compound & symmetry & system & theory & remark & result \\
\hline
CsCuC2 & P42/mmc & +0.75% uniaxial deformation along [110] & r2SCAN & - & lowest optical phonon at the zone centre (negative if imaginary) 29.22 cm⁻¹; mean electronic relative permittivity 3.523; long-wavelength refractive index (mean over directions) 1.877 \\
CsScTe2 & P63/mmc & - & PET-MAD-S 1.6 (machine-learned potential) & - & lowest optical phonon at the zone centre (negative if imaginary) 32.46 cm⁻¹; mean lattice thermal conductivity at 300 K 2.219 W/(m K); lattice thermal conductivity across the c axis at 300 K 2.521 W/(m K); lattice thermal conductivity along the c axis at 300 K 1.615 W/(m K); mean lattice thermal conductivity at 300 K with a single isotope of each element 2.236 W/(m K) \\
ScTa3Zr2 & P-62m & - & PBEsol & - & lowest optical phonon at the zone centre (negative if imaginary) -46.86 cm⁻¹ \\
Ga5Al3N6As2 & P3m1 & - & PBEsol & - & lowest optical phonon at the zone centre (negative if imaginary) 31.33 cm⁻¹ \\
NaHgSbS4 & I-4 & - & r2SCAN & - & lowest optical phonon at the zone centre (negative if imaginary) 35.84 cm⁻¹; mean electronic relative permittivity 4.678; long-wavelength refractive index (mean over directions) 2.163; birefringence (extraordinary less ordinary index) 0.017 \\
Cd2Zn2STe3 & Pm & on the lattice of Hg2Zn2STe3 & PBEsol & - & lowest optical phonon at the zone centre (negative if imaginary) 22.81 cm⁻¹ \\
Mg2AgInTe4 & I-42m & - & PET-MAD-S 1.6+D3(BJ) (machine-learned potential) & - & lowest optical phonon at the zone centre (negative if imaginary) 34.34 cm⁻¹; mean lattice thermal conductivity at 300 K 2.654 W/(m K); lattice thermal conductivity across the c axis at 300 K 2.793 W/(m K); lattice thermal conductivity along the c axis at 300 K 2.375 W/(m K); mean lattice thermal conductivity at 300 K with a single isotope of each element 2.683 W/(m K) \\
CdZn3SeTe3 & R3m & under an applied pressure of 8 GPa & r2SCAN & - & lowest optical phonon at the zone centre (negative if imaginary) 20.57 cm⁻¹; mean electronic relative permittivity 7.405; long-wavelength refractive index (mean over directions) 2.721 \\
Be2Zn2TeSe3 & Pm & (100) in-plane biaxial strain of +2% & r2SCAN & - & lowest optical phonon at the zone centre (negative if imaginary) 56.46 cm⁻¹; mean electronic relative permittivity 6.315; long-wavelength refractive index (mean over directions) 2.513 \\
Ba2Cu3S5 & Cmmm & - & r2SCAN & - & lowest optical phonon at the zone centre (negative if imaginary) 33.26 cm⁻¹ \\
WRuAg2 & Amm2 & - & PET-OMat-S (machine-learned potential) & - & lowest optical phonon at the zone centre (negative if imaginary) 59.18 cm⁻¹ \\
Y2MnV3Al4C2 & Fmmm & - & r2SCAN & not the ground state & lowest optical phonon at the zone centre (negative if imaginary) 103.8 cm⁻¹ \\
AlB2N3 & Imm2 & -1.5% uniaxial strain along [010] & r2SCAN & - & lowest optical phonon at the zone centre (negative if imaginary) 364.3 cm⁻¹; mean lattice thermal conductivity at 300 K 150.5 W/(m K); mean lattice thermal conductivity at 300 K with a single isotope of each element 160.2 W/(m K) \\
chalcopyrite-type CuPN2 & - & - & r2SCAN & - & lowest optical phonon at the zone centre (negative if imaginary) 115.8 cm⁻¹; mean electronic relative permittivity 6.073; long-wavelength refractive index (mean over directions) 2.464; birefringence (extraordinary less ordinary index) -0.030 \\
CoCuIn2 & Imm2 & - & r2SCAN & doubtful & lowest optical phonon at the zone centre (negative if imaginary) 25.90 cm⁻¹ \\
MoNi3 & Pmmn & - & PBEsol & - & lowest optical phonon at the zone centre (negative if imaginary) 144.8 cm⁻¹ \\
TiPdAg2 & Pmmn & - & EAM (force field) & - & lowest optical phonon at the zone centre (negative if imaginary) 68.26 cm⁻¹ \\
ilmenite-type manganese metagermanate & R-3 & - & PET-OMat-S (machine-learned potential) & - & lowest optical phonon at the zone centre (negative if imaginary) 144.9 cm⁻¹ \\
magnesium metasilicate post-perovskite & - & - & MACE-MPA-0 (machine-learned potential) & - & lowest optical phonon at the zone centre (negative if imaginary) 194.3 cm⁻¹ \\
TaAgCu2 & Fm-3m & - & PET-MAD-S 1.6 (machine-learned potential) & - & lowest optical phonon at the zone centre (negative if imaginary) 147.9 cm⁻¹ \\
Sc2Zr2CoNiZn2 & I4mm & under an applied pressure of 8 GPa & PBEsol & - & lowest optical phonon at the zone centre (negative if imaginary) 98.44 cm⁻¹ \\
MgTiAuLi & F-43m & - & PET-MAD-S 1.6 (machine-learned potential) & - & lowest optical phonon at the zone centre (negative if imaginary) 150.4 cm⁻¹ \\
In2Ga3As3Sb2 & R3m & at the lattice parameters of In2Ga3P3Sb2 & r2SCAN & - & lowest optical phonon at the zone centre (negative if imaginary) 26.38 cm⁻¹ \\
TaNbW3 & I4mm & - & SevenNet-l3i5 (machine-learned potential) & - & lowest optical phonon at the zone centre (negative if imaginary) 87.24 cm⁻¹ \\
Be2CdZnO4 & P3m1 & - & r2SCAN+D3(BJ)-ATM & - & lowest optical phonon at the zone centre (negative if imaginary) 34.81 cm⁻¹ \\
TaVTi4Ga2 & I4/mmm & (001) plane strained biaxially by +2%, remaining dimensions unchanged & r2SCAN & - & lowest optical phonon at the zone centre (negative if imaginary) 87.68 cm⁻¹ \\
Pb2Zn2Se3Te & R3m & at the lattice parameters of Cd2Zn2Se3Te & PET-OMAD-S (machine-learned potential) & - & lowest optical phonon at the zone centre (negative if imaginary) -42.51 cm⁻¹ \\
Ba2LaRuO6 & P-1 & (100) in-plane biaxial strain of +0.5% & MACE-MPA-0+D3(BJ) (machine-learned potential) & not the ground state & lowest optical phonon at the zone centre (negative if imaginary) 49.72 cm⁻¹ \\
BaCaIn2Al2Te8 & P422 & (001) plane strained biaxially by -3%, remaining dimensions unchanged & PBEsol & - & lowest optical phonon at the zone centre (negative if imaginary) 37.88 cm⁻¹ \\
ordered Sn0.25Si0.75O2 & C2/m & - & r2SCAN & - & lowest optical phonon at the zone centre (negative if imaginary) 181.6 cm⁻¹; mean lattice thermal conductivity at 300 K 18.43 W/(m K); mean lattice thermal conductivity at 300 K with a single isotope of each element 18.92 W/(m K) \\
RbMgSbCl6 & P312 & - & r2SCAN & - & lowest optical phonon at the zone centre (negative if imaginary) 27.72 cm⁻¹ \\
SrCu2Te2 & I4/mmm & -2.4% uniaxial strain along [100] & r2SCAN & - & lowest optical phonon at the zone centre (negative if imaginary) 30.56 cm⁻¹ \\